Calculated properties

According to HSE06 ΔSCF, a Si atom (bonded to 3 O at 1.60 to 1.64 Å and 1 N at 1.85 Å; bonded to the added N; 1.3 Å into the amorphous SiO2 from the interface) at an O vacancy with added N (charge +3; 0.6 Å into the amorphous SiO2 from the interface) in a stack of HfO₂ (monoclinic, (001) orientation) on SiO₂ (amorphous) (remark: atoms' shifts narrowly missed their lab check; one small model of the interface; includes a wider rearrangement of the stack; atoms move off their sites; the atoms were relaxed in a higher electronic state; the frozen core made Si's shifts 12% too large in test molecules) has a ΔBE(Si 2p) vs. the interior mean of defect-free amorphous SiO₂ of 0.78 eV. According to HSE06 ΔSCF, a Si atom (bonded to 4 Si at 2.34 to 2.62 Å; 2.1 Å from the defect's centre; 3.4 Å into the Si0.75Ge0.25 from the interface) at a Ge vacancy (charge -1; spin moment 1 μB; 2.1 Å into the Si0.75Ge0.25 from the interface) in a stack of SiO₂/Si₀.₇₅Ge₀.₂₅(001) stack with the Si₀.₇₅Ge₀.₂₅ coherently strained to silicon (remark: atoms' shifts narrowly missed their lab check; one small model of the interface; the alloy is an ordered stand-in; the mean of any spin-split line; the frozen core made Si's shifts 12% too large in test molecules) has a Si 2p core-level shift (CLS) referenced to the same atom in the defect-free cell of -0.91 eV. According to HSE06 ΔSCF, an added Si atom (bonded to 3 N at 1.89 to 1.91 Å; 0.7 Å into the GaN from the interface at the Ga face (0001) of GaN) at a Ga dangling bond (backed by three N) with Si in place of the Ga (charge 0; 0.7 Å into the GaN from the interface at the Ga face (0001) of GaN) in a stack of Al₂SiO₅/GaN(0001) (remark: atoms' shifts narrowly missed their lab check; one small model of the interface; the frozen core made Si's shifts 12% too large in test molecules; includes this model's interface dipole) has a ΔBE(Si 2p) vs. the interior mean of defect-free amorphous Al₂SiO₅ of -2.16 eV. At the r2SCAN ΔSCF on HSE06 geometries level, a Si atom (bonded to 3 O at 1.58 to 1.60 Å and 1 H at 1.60 Å; bonded to the added H; 1.9 Å into the amorphous SiO2 from the interface at the Ga face (0001) of GaN) at an O vacancy with added H (charge +1; 0.9 Å into the amorphous SiO2 from the interface at the Ga face (0001) of GaN) in a stack of SiO₂ on the polar planes of GaN (remark: atoms' shifts narrowly missed their lab check; one small model of the interface; the frozen core made Si's shifts 12% too large in test molecules) shows a ΔBE(Si 2p) vs. the interior mean of defect-free amorphous SiO₂ of 0.00 eV. At the r2SCAN ΔSCF level, Si at the Al position adjacent to Be at the Al position in AlN (aluminium nitride) (charge 0, atom: Si with 4 N at 1.74 to 1.80 Å, part of the defect) (remark: such values missed their lab check; the frozen core may make Si's shifts 10 to 20% too large) shows a Si 2p core-level shift with respect to Si_Al in the +1 charge state of -0.68 eV, a Si 2p initial-state CLS vs. Si_Al (q = +1) of -0.68 eV and a final-state screening term in ΔE_B(Si 2p) relative to Si_Al(q = +1) of 0.00 eV. At the r2SCAN ΔSCF on HSE06 geometries level, a Si atom (bonded to 3 Si at 2.36 Å and 1 Ge at 2.44 Å; 3.8 Å from the defect's centre; 7.4 Å into the Si0.75Ge0.25 from the Si0.75Ge0.25/SiO2 interface at the channel's upper face) at a Si vacancy (charge -2; 7.3 Å into the Si0.75Ge0.25 from the Si0.75Ge0.25/SiO2 interface at the channel's upper face) in a stack of HfO₂/SiO₂/Si₀.₇₅Ge₀.₂₅(001) (channel strained to Si) (remark: atoms' shifts narrowly missed their lab check; one small model of the interface; the alloy is an ordered stand-in; an unsure alignment; the frozen core made Si's shifts 12% too large in test molecules) shows a Si 2p core-level shift (CLS) referenced to the same atom in the defect-free cell of -0.79 eV. At the PBEsol ΔSCF on HSE06 geometries level, a Si atom (bonded to 3 O at 1.60 to 1.62 Å and 1 Si at 2.37 Å; 1.3 Å from the defect's centre; 4.1 Å into the amorphous SiO2 from the interface) at an O vacancy (charge 0; 3.1 Å into the amorphous SiO2 from the interface) in a stack of non-crystalline Al₂O₃ layer over a non-crystalline SiO₂ underlayer (remark: atoms' shifts narrowly missed their lab check; one small model of the interface; the frozen core made Si's shifts 12% too large in test molecules) shows a Si 2p core-level shift (CLS) referenced to the same atom in the defect-free cell of -0.53 eV, an initial-state contribution to the Si 2p core-level shift relative to the same atom without the defect of -0.09 eV and a core-hole screening contribution to the Si 2p shift with respect to the same atom in the absence of the defect of -0.44 eV. According to HSE06 ΔSCF, a Si atom (bonded to 1 O at 1.71 Å, 3 N at 1.75 to 1.81 Å and 1 Se at 2.44 Å; bonded to the added Se; 2.0 Å into the amorphous Si3N4 from the interface) at an N dangling bond (backed by two Si) with Se in place of the N (charge -2; 3.7 Å into the amorphous Si3N4 from the interface) in a stack of SiO2 on Si3N4 (remark: atoms' shifts narrowly missed their lab check; one small model of the interface; atoms move off their sites; the frozen core made Si's shifts 12% too large in test molecules) has a Si 2p core-level shift (CLS) referenced to the same atom in the defect-free cell of -1.90 eV.